Calculated properties

Formula & Space group & System & Theory & Remark & Result \\
\hline
GdPt₂Si₂ & P4/nmm & (100)-oriented surface, 6.3 Å film & r²SCAN & doubtful: it includes the strain energy of another functional's geometry & specific surface energy 1.47 J/m^2 \\
In₃AsS₃ & P1 & substitutional germanium on the arsenic site, 1 in 4 & HSE & - & calculated maximum gap around the Fermi energy 0.736 eV; calculated gap between the highest occupied and lowest unoccupied levels 0.000 eV \\
SrAu₂ZnSn & I-4m2 & (100)-oriented surface, 4.4 Å film & PET-OMAD-S (machine-learned potential) & - & specific surface energy 0.78 J/m^2 \\
Nb₂CSi & P6₃/mmc & (11-20)-oriented surface, 4.8 Å film & HSE & - & density of states N(E) averaged over approximately E_F ± 0.2 eV 0.287 states/eV per atom \\
V₇Ni & I4/mmm & substitutional manganese on the nickel site, 1 in 4 & HSE & - & density of states N(E) averaged over approximately E_F ± 0.4 eV 0.776 states/eV per atom \\
Ca₂Mg₆Y & P6/mmm & (10-10)-oriented surface, 7.9 Å film & r2SCAN+SOC & doubtful: it includes the strain energy of another functional's geometry & specific surface energy 0.73 J/m^2 \\
VW3B8 & P6/mmm & - & MACE-MPA-0 (machine-learned potential) & - & Hill-averaged shear modulus G_H 179.8 GPa; E_VRH 445.7 GPa; C11 606.8 GPa; C12 133.3 GPa; C13 170.6 GPa; C33 427.4 GPa \\
SrAg₂InGa & Imm2 & (010)-oriented surface, 6.7 Å film & HSE & - & calculated electronic band gap 0.00 eV \\
Ni₃Sn₂Sb₂ & Cm & - & r²SCAN & - & density of states N(E) averaged over approximately E_F ± 0.2 eV 0.402 states/eV per atom \\
NaCd₄As₃ & R-3m & substitutional bismuth on the cadmium site (4-fold site), 1 in 16 & rev-vdW-DF2 & doubtful: it includes the strain energy of another functional's geometry & substitutional energy 0.99 eV \\
SnZrNb₂S₈ & P3m1 & substitutional copper on the tin site, 1 in 4 & HSE06+D3(BJ) & - & density of states N(E) averaged over approximately E_F ± 0.4 eV 0.330 states/eV per atom \\
CdZn4S3Te2 & Imm2 & (100) surface, 8.1 Å film & optPBE-vdW & - & electron affinity 4.07 eV \\
RbGaP & C2/m & (010)-oriented surface, 5.9 Å film & HSE & - & calculated electronic band gap 0.70 eV \\
ordered PtS₁.₅Se₀.₅ & P3m1 & neutral selenium-on-sulfur antisite defect (site 3 of 6), 36-atom cell, from the pure elements & vdW-DF2 & doubtful: it includes the strain energy of another functional's geometry & formation energy 0.41 eV \\
TiPt₂Ga & Pmmn & substitutional aluminum on the gallium site, 1 in 8 & r²SCAN & - & density of states N(E) averaged over approximately E_F ± 0.4 eV 0.529 states/eV per atom \\
AuAg₈ & I4/mmm & (110)-oriented surface, 12.2 Å film & r²SCAN & - & density of states N(E) averaged over approximately E_F ± 0.2 eV 0.285 states/eV per atom \\